First-principles data

r²SCAN-D4//ωB97X-D3(BJ) gives the dissociation of an isolated CrOCl₄ molecule into CrCl₄ and O⁻ upon capture of a free electron (remark: not checked against measurements) a 0 K thermochemical threshold energy of 1.00 eV.

r²SCAN-D4//ωB97X-D3(BJ) predicts that the gas-phase dissociative ionization e⁻ + Si(OMe)3(OtBu) → Si(OMe)3 + OtBu⁺ (rearranged) + 2 e⁻ (remark: not checked against measurements) has a 0 K thermochemical threshold energy of 11.00 eV.

ωB97M-V//ωB97X-D3(BJ) predicts that the gas-phase dissociative electron attachment e⁻ + SbHF → SbH + F⁻ (remark: not checked against measurements) has a 0 K thermochemical threshold energy of 0.87 eV.

ωB97M-V//ωB97X-D3(BJ) gives the gas-phase dissociative electron attachment e⁻ + SiH3(dmae) → SiH2(dmae) + H⁻ (dmae: 2-dimethylaminoethoxo) (remark: not checked against measurements) a 0 K thermochemical threshold energy of 3.10 eV.